{"compound": "silicon dangling bond back-bonded to three silicon atoms near the interface of HfSiO4 with Si(001)", "system": "0.5 Å into the Si from interface 2, the lower (001) face of Si against HfSiO4, total charge 0, reaction: Si• + HF → Si-F + H", "method": "LC-ωPBE", "remark": "one path at one site in one model; the released atom ends up bonded, not free; not checked against measurements", "energy of the initial state relative to the neutral dangling bond alone and HF in the gas [eV]": -0.25, "energy of the transition state relative to the neutral dangling bond alone and HF in the gas [eV]": 1.42, "energy of the final state relative to the neutral dangling bond alone and HF in the gas [eV]": -0.45}
{"compound": "interfacial Ge dangling bond (Si₂Ge back-bonds) at SiO2 on unstrained Si0.5Ge0.5(001)", "system": "1.4 Å into the Si0.5Ge0.5 from interface 1, total charge 0, reaction: Ge• + HF → Ge-F + H", "method": "HISS", "remark": "one path at one site in one model; the released atom ends up bonded, not free; not checked against measurements", "energy of the initial state relative to the neutral dangling bond alone and HF in the gas [eV]": -0.12, "energy of the transition state relative to the neutral dangling bond alone and HF in the gas [eV]": 1.88, "energy of the final state relative to the neutral dangling bond alone and HF in the gas [eV]": 0.51}
{"compound": "Ge dangling bond with two Ge and one Si back-bond near the SiO2/Si0.25Ge0.75(001) interface, the Si0.25Ge0.75 relaxed", "system": "0.5 Å into the Si0.25Ge0.75 from interface 2, total charge 0, reaction: Ge• + HF → Ge-F + H", "method": "r²SCAN+rVV10", "remark": "one path at one site in one model; not checked against measurements", "energy of the initial state relative to the neutral dangling bond alone and HF in the gas [eV]": -0.40, "energy of the final state relative to the neutral dangling bond alone and HF in the gas [eV]": 1.01, "reaction energy from separated reactants to separated products [eV]": 1.15}
{"compound": "•Ge≡Si3 dangling-bond center close to the SiO2/relaxed Si0.75Ge0.25(001) interface", "system": "0.5 Å into the Si0.75Ge0.25 from interface 2, total charge 0, reaction: Ge• + HF → Ge-F + H", "method": "HISS", "remark": "one path at one site in one model; not checked against measurements", "energy of the initial state relative to the neutral dangling bond alone and HF in the gas [eV]": -0.17, "energy of the transition state relative to the neutral dangling bond alone and HF in the gas [eV]": 2.05, "energy of the final state relative to the neutral dangling bond alone and HF in the gas [eV]": 1.40, "reaction energy from separated reactants to separated products [eV]": 1.35}